Simulation summary

## Cd9O2S7 in P21
HSE06 hybrid DFT results
n-type Fermi surface complexity factor N$_{v}$*K* from HSE06: 1
minimum eigenvalue of the electron effective mass tensor at the HSE06 level: 0.17 mₑ
HSE06 electron effective mass along the heaviest direction: 0.18 mₑ
HSE06 minimum direct CB1–CB2 splitting near the CBM: 1.66 eV
assured electron complexity factor (HSE06): 1
assured conduction-band density of states effective mass at the HSE06 level: 0.17 mₑ

## Pm-3m CoGa (111)/R-3c Al$_{2}$O$_{3}$ (0001) interface
r2SCAN+rVV10 with HSE06 band edges results
remark: this method failed a lab check: a barrier's change between two metals on one substrate
n-type SBH: 4.73 eV
p-type SBH: 3.46 eV

## Pn-3m Cu$_{2}$O (110) covered by I4/mcm Ba$_{3}$SiO$_{5}$ (112)
r2SCAN+rVV10 results
shortest interatomic distance across the interface: 1.79 angstrom

## Y$_{3}$Pa$_{4}$C$_{10}$ in I4/mmm, tetragonal
r2SCAN meta-GGA results
computed energy gap: 0.0 eV

## F-43m GaSb (100) covered by P6/mmm YCu$_{5}$ (0001), lattice match 4
r2SCAN+rVV10 results
shortest interatomic distance across the interface: 2.50 angstrom
interface dipole: 0.205 eV

## Re (0001)/Ta-terminated tungsten carbide-type TaN (10−12)
r2SCAN+rVV10 results
ideal work of separation: 4.54 J/m²
work of adhesion (lesser of the work of separation and twice the metal surface energy): 4.54 J/m²
angle of contact: 65.4 °
equilibrium interface separation d$_{eq}$: 1.94 angstrom

## BiTeBr/PbFI vdW heterojunction
HSE06 with r2SCAN's spin-orbit shift results
computed band gap E$_{g}$ of the bottom layer: 2.77 eV
computed band gap E$_{g}$ of the top layer: 1.41 eV

## P-31m SrSb$_{2}$O$_{6}$ (11-20) covered by I4/mcm FeSn$_{2}$ (110)
r2SCAN+rVV10 results
shortest interatomic distance across the interface: 1.95 angstrom
interface dipole: -0.596 eV

## P312 SrGeTeO6(11-22) on P-3m1 CaMg2As2(0001)
r2SCAN+rVV10 results
ideal work of separation: 1.51 J/m²
shortest interatomic distance across the interface: 1.93 angstrom
interface dipole: 0.616 eV

## Fm-3m CaS (100)/P-3m1 La$_{2}$O$_{2}$S (01-11)
r2SCAN+rVV10 with HSE06 band edges results
hole barrier from the film into the substrate: 0.389 eV
electron barrier from the substrate into the film: -0.299 eV

## P-43m Cu$_{3}$NbS$_{4}$ (100) covered by Fm-3m LiH (100)
r2SCAN+rVV10 results
shortest interatomic distance across the interface: 1.55 angstrom

## Pnma LaYO3(100) on I-42d CuInSe2(110)
r2SCAN+rVV10 results
ideal work of separation: 1.14 J/m²
shortest interatomic distance across the interface: 1.96 angstrom
interface dipole: -0.906 eV

## Pm-3m CuAu$_{3}$ (110)/F-43m AlAs (110) interface
r2SCAN+rVV10 with HSE06 band edges results
remark: this method failed a lab check: a barrier's change between two metals on one substrate
n-type SBH: 1.07 eV
p-type SBH: 0.907 eV

## Nb$_{6}$Ga$_{3}$N$_{2}$ in P-31m, trigonal
r2SCAN meta-GGA results
computed energy gap: 0.0 eV

## Ca$_{3}$Hf$_{2}$O$_{7}$ in Cmc2$_{1}$, orthorhombic, partner: Ag(001), face: (1 0 0)
r2SCAN+rVV10 with HSE06's edges results
n-type Schottky barrier height with Ag(001) (r2SCAN+rVV10, HSE06 band edges): 3.08 eV
hole SBH on Ag(001) (r2SCAN+rVV10, HSE06 edges): 3.09 eV

## P-1 In4Sn3O12(01-1) on Fm-3m ZrO2(111)
r2SCAN+rVV10 results
ideal work of separation: 2.33 J/m²
shortest interatomic distance across the interface: 2.05 angstrom
interface dipole: -0.0419 eV

## Ti$_{3}$P in Pnma, orthorhombic, (301) surface plane
DFT (PBEsol) results
surface energy per unit area: 2.3 J/m²

## Pm-3m TbHg (110)/P6$_{3}$mc ZnO (11-20) interface
r2SCAN+rVV10 with HSE06 band edges results
remark: this method failed a lab check: a barrier's change between two metals on one substrate; 4f levels left out
n-type SBH: -0.0700 eV
p-type SBH: 2.59 eV

## Pm-3m PrCd (111)/P6$_{3}$mc AlN (0001)B interface, lattice match 3
r2SCAN+rVV10 with HSE06 band edges results
remark: this method failed a lab check: a barrier's change between two metals on one substrate; 4f levels left out
n-type SBH: 2.14 eV
p-type SBH: 3.50 eV

## Pnma CaZrO$_{3}$ (010)/I-42m Cu$_{2}$CdSnS$_{4}$ (001)
r2SCAN+rVV10 with HSE06 band edges results
hole barrier from the film into the substrate: -1.61 eV
electron barrier from the substrate into the film: 2.96 eV

## Immm Sr2PdO3(101) on P3121 BaZnO2(10-10)
r2SCAN+rVV10 with HSE06 band edges results
hole barrier from the film into the substrate: 0.700 eV
electron barrier from the substrate into the film: -1.25 eV

## L12 Ti$_{3}$Al in Pm-3m, cubic
DFT (PBEsol) results
heat of formation: -0.3 eV/atom
measured: Ti3Al (P63/mmc): formation enthalpy = -101.2 kJ/mol, or -0.26222 eV/atom (from fcc Al and alpha-Ti)

## P6$_{3}$mc AlN (11-20)/C2/c SnNb$_{2}$O$_{6}$ (100)
r2SCAN+rVV10 with HSE06 band edges results
hole barrier from the film into the substrate: -0.0705 eV
electron barrier from the substrate into the film: 3.09 eV

## Fd-3m C (100) covered by I4$_{1}$/amd HfSiO$_{4}$ (101)
r2SCAN+rVV10 results
shortest interatomic distance across the interface: 1.43 angstrom
interface dipole: -2.34 eV